Computed values

With r²SCAN, we obtain for CaPdGa2Sn intermetallic (Fmm2) a c-axis length of 11.91 Å, a theoretical density of 6.353 g/cm3, an average nearest-neighbour interatomic distance of 2.701 Å and a mean separation ⟨d⟩ between palladium and its 5 closest neighbors of 2.565 Å.
Calculations on copper indium gallium telluride (Cu2InGaTe4) (I-4) (+0.75% biaxial strain parallel to (110)) with r²SCAN yield a c-axis length of 12.36 Å, a theoretical density of 5.864 g/cm3, an average nearest-neighbour interatomic distance of 2.623 Å, a smallest first-neighbour distance of copper of 2.580 Å, a longest center-to-vertex distance in the Cu coordination polyhedron of 2.603 Å and a lattice strain Δd/d0 of the (110) planes of -0.518 %.